| formula | case | theory | remark | result |
|---|---|---|---|---|
| dissociation of adsorbed SiH₃N(CH₃)₂ into adsorbed SiH₂N(CH₃)₂ and H on the Co-covered, Si-terminated CoSi₂(111) surface (5.4 Co nm⁻²) | supercell area of 1.12 nm² | optB88-vdW//rev-vdW-DF2 | the same calculation in rev-vdW-DF2 missed its lab check on clean surfaces' barriers; an adsorbed state may be short-lived; it may split as it lands; no saddle was found on the path | barrier along the proposed path, relative to the adsorbed reactant 0.01 eV |
| the reaction Al(CH3CH(CH2)CH3)2(N(CH3)2)* → Al(CH3CH(CH2)CH3)(N(CH3)2)* + CH3CH(CH2)CH3* on Al-terminated D023-ZrAl3(110) | - | RPBE//rev-vdW-DF2 | no saddle was found on the path | barrier along the proposed path, relative to the adsorbed reactant 0.25 eV; maximum energy along the proposed reaction path, relative to the gas-phase reactant -0.13 eV |